Calculated properties

| Formula | Symmetry | System | Functional | Remark | Result |
|---|---|---|---|---|---|
| aqueous conversion of [Ba(C2H4O7P2)(H2O)4]²⁻ (distorted capped trigonal prismatic, singlet, ligand bound by 3 phosphoryl O, protonated at alcohol O) to [Ba(C2H5O7P2)(OH)(H2O)5]²⁻ (dodecahedral, singlet, ligand bound by 2 phosphoryl O, protonated at alcohol O and phosphoryl O) | - | balanced by liquid water; ligand, in any protonation state: 1-hydroxyethane-1,1-diphosphonate | r²SCAN-D4/SMD//B3LYP-D4 with no outer waters | not checked against measurements | change in standard Gibbs free energy at 25 °C 10.6 kJ/mol |
| rutile GeO2 | P42/mnm | F on O's site next to a vacancy of O, charge 0, spin 1/2, about C2v symmetry, nucleus: F with 1 Ge at 1.82 Å, part of the defect, 2.18 Å from the atom with the most spin | PBEsol on HSE06 geometries | in a test radical the isotropic part was over 25% off the all-electron value | Fermi contact hyperfine constant for ¹⁹F -20.3 MHz; ¹⁹F axial hyperfine parameter (A∥ − a_iso)/2 60.3 MHz |
| amorphous oxide with a metal composition of In:Ga:Zn = 5:1:3 | - | In atom (neighbours O at 2.03, 2.09, 2.12 and 2.39 Å; H at 1.80 Å; nearest metal Zn at 3.25 Å; 1.8 Å from the defect) at an O vacancy holding two H (charge 0; as two H on metals; the missing O was bonded to 2 In, 1 Ga and 1 Zn; nearest metals Zn at 2.1 Å, Ga at 2.1 Å, In at 2.2 Å, In at 2.3 Å and In at 3.4 Å) | r²SCAN ΔSCF | not checked against measurements; a learned potential made the glass | In 3d binding energy relative to the average for indium in the defect-free film -0.38 eV |
| hexagonal GaN | - | B_Ga-Ca_Ga associate, charge -1, Cs symmetry, local vibrational mode: the 4th highest of 8 found about its light atoms, mostly of atoms other than the defect's B | r2SCAN | the structure may be metastable in r2SCAN; may lie within the host's longitudinal optical band | squared amplitude of the normalised mass-weighted eigenvector on one N atom at a distance of 1.46 Å from the defect B 0.32; KE(N)/KE(mode) for N at 1.56 Å from defect B (higher ratio of 2 such atoms) 0.14; kinetic energy distribution (KED) fraction for the more weakly contributing of 2 N atoms located 1.56 Å from the defect B 0.13; normalised kinetic energy distribution (KED) weight of the N atom contributing more to the mode out of 2 nearby 0.12; mode kinetic energy fraction on the smaller contributor of 2 nearby N atoms 0.08 |
| F-exchanged β-Si3N4(0001) (6.0 NH2 and 6.0 NH per nm², 4.0 NH2→F exchanges per nm²) | - | one impact of a neutral 50 eV Ar atom, incidence: normal, impact parameters: 1.43 Å (F, 0.2 Å deep) and 1.64 Å (H, 0.8 Å deep), slab temperature: 0 K, depth origin: topmost host atom, positive downward | r²SCAN molecular dynamics | one trajectory, not a mean | kinetic energy of the impinging particle at a simulation time of 0.8 fs 50.03 eV; kinetic energy of the impinging particle at a simulation time of 5 fs 49.90 eV; kinetic energy of the impinging particle at a simulation time of 9.2 fs 48.83 eV; kinetic energy of the impinging particle at a simulation time of 13.4 fs 44.39 eV; kinetic energy of the impinging particle at a simulation time of 17.8 fs 35.78 eV; kinetic energy of the impinging particle at a simulation time of 23.7 fs 16.15 eV |
| reaction Ni(Me-amd)2* → Ni(CH3NC(CH3)NCH2)(Me-amd)* + H* on Ni/Si-terminated NiSi(111) precovered with 3.9 CH3 per nm² | - | 1.54 nm² cell, Me-amd: N,N'-dimethylacetamidinate | harmonic transition-state theory on optB88-vdW//rev-vdW-DF2 | the same calculation in rev-vdW-DF2 missed its lab check on clean surfaces' barriers; the layer rearranges into a higher form than its reference, and a lower one may exist; may be too fast, as any rise to the separated fragments isn't counted | decadic logarithm of the forward rate coefficient in s⁻¹ at 200 °C 2.1; decadic logarithm of the forward rate coefficient in s⁻¹ at 300 °C 3.9; decadic logarithm of the forward rate coefficient in s⁻¹ at 400 °C 5.2; base-10 logarithm of the reaction probability per incident gas molecule at 300 °C, if not blocked by the layer 0.0 |
| bilayer of GaSe-type Ga2SSe (S-Ga-Ga-Se from the bottom) on GaSe in AbbA BaaB stacking | - | stacking listed bottom to top, anions in uppercase, layers strained to a common in-plane lattice constant | rev-vdW-DF2 | not checked against measurements; sensitive to the choice of valence shells | vertical separation between the closest atomic planes of neighboring layers 3.195 angstrom |
| amorphous form of InGaZnO4 | - | Zn atom (bonded to 4 O; 3.32 Å from the defect) at an O vacancy with one H 4.0 Å away (charge -1; as H on metal; the missing O was bonded to 1 In, 1 Ga and 1 Zn; the metals nearest to the vacant site are Ga at 1.4 Å, In at 1.7 Å, Zn at 2.2 Å, Zn at 3.3 Å and In at 3.5 Å) | HSE06 on r²SCAN geometries | such values missed their lab check; a learned potential made the glass; metals trap two of the electrons, and in HSE06 such forms are almost never as stable as charge +1; the sign means little, as η is near 1 | C_Q (e²qQ/h) of ⁶⁷Zn -16.3 MHz |